Computed values

Q: What does r2SCAN shifted to the HSE06 gap+SOC give for K2U3O8(IO3)4 [P-1]?
A: The 589 nm index of refraction with vibration direction nearly normal to (001) is 1.85, the n (λ = 589 nm, E at 29° to b) is 1.99 and the 589 nm refractive index along an indicatrix axis inclined at 30° to a is 2.01.

Task: estimate the r2SCAN shifted to the HSE06 gap result for SrHoCuS3 [Cmcm].
Answer: n (E ∥ a, λ = 589 nm) 2.58, refractive index for 589 nm light polarised parallel to the b-axis 2.49 and refractive index nc at 589 nm 2.57

Q: What does r2SCAN+rVV10 shifted to the HSE06 gap give for C20H28MgNa2O26 [C2/m]?
A: The 589 nm refractive index along an indicatrix axis inclined at 22° to a is 1.47, the n(589 nm) at 34° from c is 1.83 and the refractive index for 589 nm light polarised parallel to the b-axis is 1.85.

Q: What does r2SCAN shifted to the HSE06 gap give for Na3Sr2SbO6 [C2/m]?
A: The 589 nm index of refraction with vibration direction nearly normal to (001) is 1.75, the 589 nm refractive index along an indicatrix axis inclined at 5° to a is 1.78 and the refractive index for 589 nm light polarised parallel to the b-axis is 1.79.